Calculated properties

With HISS, we obtain for H<sub>i</sub> in beta-silicon nitride (M<sub>tot</sub> = 1 μ_B at q = 0, M<sub>tot</sub> = 0 μ_B at q = -1, metastable state at q = -1) (remark: one charge is never the lowest (negative U); one vibration describes it poorly; such barriers missed their lab check, and real ones can be far lower) a classical hole-capture energy barrier from the crossing of the configuration-coordinate curves, initial charge -1 of 0.45 eV and a Marcus barrier for valence-band hole capture by the -1 charge state of 0.26 eV.